Computed values

ErCoC$_{2}$ (Amm2) / DFT-r2SCAN / rms displacement of C along the a axis at 298 K 0.078 Å / rms displacement of C along the b axis at 298 K 0.058 Å / 298 K rms displacement ⟨u_c²⟩^(1/2) of carbon atoms 0.065 Å
zirconium digermanide (Cmcm), at 600 K / DFT-r2SCAN / phonon frequency below which 50% of the heat is carried 113 1/cm / phonon frequency below which 90% of the heat is carried 171 1/cm